Simulation summary

- Ac2MnO2Se2 in P-4m2: r2SCAN electron mass (in the ab plane) 0.56 m_e, electron mass (along c) 3.2 m_e
- Tl2Ba4Cu2HgO10 in I4/mmm: r2SCAN+U field gradient Vzz (Tl) -90.2 ×10²¹ V/m², field gradient's asymmetry (Tl) 0.00, field gradient Vzz (Cu) -5.03 ×10²¹ V/m², field gradient's asymmetry (Cu) 0.00, quadrupole coupling size (Cu) 26.8 MHz, highest NQR line (Cu) 13.4 MHz